DFT results

With r2SCAN, we obtain for CuPt-ordered In0.5Ga0.5P a Frohlich mass (hole) of 0.42 m_e and a Frohlich mass (electron) of 0.11 m_e. Calculations on Hf2Pt4Sb4Ti in #121 (at 600 K) with r2SCAN yield a lattice thermal conductivity (a) of 5.1 W/(m K), a lattice thermal conductivity (b) of 5.1 W/(m K) and a lattice thermal conductivity (c) of 4.6 W/(m K).